Calculated properties

formula, symmetry, theory, formation enthalpy [eV atom⁻¹]
RuSn4, P3_121, r2SCAN, -0.07
Zr10PdPt, C2/m, PET-OMAD-S (machine-learned potential), -0.28
HfZrVS6, R3, r²SCAN+D3(BJ), -1.55
GaPbBi2, Fm-3m, SevenNet-l3i5 (machine-learned potential), 0.12